First-principles data

We ran optB88-vdW//rev-vdW-DF2 on *SiHF → *SiH + *F on Mo3Si(110) (Si-terminated) (remark: not checked against measurements) and found that its surface reaction energy ΔE, each adsorbate in its own cell is 0.12 eV.